First-principles data

When the Ba impurity in Al3Ga33N36 is calculated with HSE06 with charge correction, and PBE+U band edges corrected to HSE06, the level above the valence edge is 1.369 eV.
We ran VASP (HSE06 on PBE+U geometries) on Ba in a 10 nm thick Al9Ga11In16N36 layer and found that its level above the valence edge is 1.172 eV, its log10 of the SRH lifetime is -8.48 s and its log10 of the internal quantum efficiency at 10 A/cm² is -0.0479 %.
We ran VASP (PBE) on Cd in Al9Ga27N36 and found that its level above the valence edge is 0.4777 eV, its log10 of the hole capture coefficient is -7.08 cm³/s, its DLTS peak temperature is 241 K and its radiative electron capture coefficient is 1.55 10⁻¹³ cm³/s.
We ran VASP (PBE+U) on the 10 nm Al5Ga12In19N36 film with Li–O defect complexes and found that its level above the valence edge is 0.7883 eV, its log10 of the SRH lifetime is -9.07 s and its log10 of the internal quantum efficiency at 10 A/cm² is -2.03 %.
We ran VASP (PBE+U) on the Be impurity in Al28Ga8N36 and found that its level above the valence edge is 1.039 eV, its log10 of the hole capture coefficient is -4.97 cm³/s, its luminescence energy is 2.88 eV and its radiative electron capture coefficient is 0.188 10⁻¹³ cm³/s.
We ran HSE06 with charge correction, and PBE+U band edges corrected to HSE06 on AlN containing the Li–O defect complex and found that its level above the valence edge is 1.331 eV.
When Ba in a 10 nm thick Ga24In12N36 layer is calculated with VASP (PBE+U), the level above the valence edge is 0.9872 eV, the barrier to electron capture is 0.228 eV, the log10 of the SRH lifetime is -7.19 s and the internal quantum efficiency at 1000 A/cm² is 49.7 %.
We ran VASP (PBE+U) on Ba–O in 10 nm of Ga21In15N36 and found that its level above the valence edge is 0.5556 eV, its barrier to electron capture is 0.514 eV and its log10 of the SRH lifetime is -4.74 s.
When the 6 nm Ga22In14N36 film with Sr–O defect complexes is calculated with VASP (HSE06 on PBE+U geometries), the level above the valence edge is 0.3672 eV, the barrier to electron capture is 0.651 eV, the log10 of the SRH lifetime is -4.62 s and the log10 of the internal quantum efficiency at 10 A/cm² is 1.89 %.
We ran VASP (HSE06 on PBE+U geometries) on Al6Ga30N36 containing the P–Be defect complex and found that its level above the valence edge is 1.332 eV, its DLTS peak temperature is 643 K, its luminescence energy is 1.88 eV and its radiative electron capture coefficient is 0.986 10⁻¹³ cm³/s.
We ran VASP (PBE+U) on C in Al10Ga26N36 and found that its level above the valence edge is 1.075 eV, its log10 of the hole capture coefficient is -7.46 cm³/s, its DLTS peak temperature is 498 K and its luminescence energy is 2.36 eV.
We ran HSE06 with charge correction, and PBE+U band edges corrected to HSE06 on the Ba impurity in Al18Ga18N36 and found that its level above the valence edge is 1.590 eV.
When Si in GaN is calculated with VASP (PBE+U), the level above the valence edge is 1.538 eV, the DLTS peak temperature is 1120 K and the radiative electron capture coefficient is 0.177 10⁻¹³ cm³/s.
We ran VASP (PBE+U) on the Mg impurity in Al24Ga12N36 and found that its level above the valence edge is 0.5892 eV, its barrier to hole capture is 0.0104 eV, its log10 of the hole capture coefficient is -4.40 cm³/s and its DLTS peak temperature is 233 K.
We ran VASP (PBE+U) on the Sb impurity in Ga32In4N36 and found that its level above the valence edge is 0.6778 eV, its barrier to hole capture is 0.170 eV, its DLTS peak temperature is 363 K and its radiative electron capture coefficient is 2.04 10⁻¹³ cm³/s.
We ran VASP (HSE06 on PBE+U geometries) on the C impurity in Al12Ga21In3N36 and found that its level above the valence edge is 1.089 eV, its DLTS peak temperature is 501 K, its luminescence energy is 1.88 eV and its radiative electron capture coefficient is 0.398 10⁻¹³ cm³/s.
When AlN containing the C–Ge defect complex is calculated with VASP (PBE+U), the level above the valence edge is 0.7850 eV, the barrier to hole capture is 0.0483 eV, the log10 of the hole capture coefficient is -7.60 cm³/s and the DLTS peak temperature is 399 K.
We ran HSE06 with charge correction, and PBE+U band edges corrected to HSE06 on the Mg impurity in Al16Ga20N36 and found that its level above the valence edge is 0.4775 eV.
When Al24Ga12N36 containing the C–Si defect complex is calculated with VASP (PBE+U), the level above the valence edge is 0.7196 eV, the barrier to hole capture is 0.0380 eV, the DLTS peak temperature is 349 K and the radiative electron capture coefficient is 3.20 10⁻¹³ cm³/s.
When Ba in 20 nm of Ga20In16N36 is calculated with VASP (HSE06 on PBE+U geometries), the level above the valence edge is 1.094 eV, the barrier to electron capture is 0.0251 eV, the log10 of the SRH lifetime is -9.60 s and the internal quantum efficiency at 1000 A/cm² is 0.346 %.
We ran VASP (PBE+U) on Sr in a 4 nm thick Ga19In17N36 layer and found that its level above the valence edge is 0.7518 eV, its barrier to electron capture is 0.141 eV, its log10 of the SRH lifetime is -8.40 s and its internal quantum efficiency at 1000 A/cm² is 27.5 %.
When Ba in 20 nm of Ga17In19N36 is calculated with VASP (PBE+U), the level above the valence edge is 1.027 eV, the barrier to electron capture is 0.00491 eV and the log10 of the SRH lifetime is -9.99 s.
We ran VASP (PBE) on the 10 nm Ga19In17N36 film with Ba–P defect complexes and found that its level above the valence edge is 1.153 eV.
We ran VASP (HSE06 on PBE+U geometries) on the Mg impurity in Al16Ga16In4N36 and found that its level above the valence edge is 0.3432 eV, its barrier to hole capture is 0.00616 eV, its log10 of the hole capture coefficient is -5.09 cm³/s and its luminescence energy is 2.76 eV.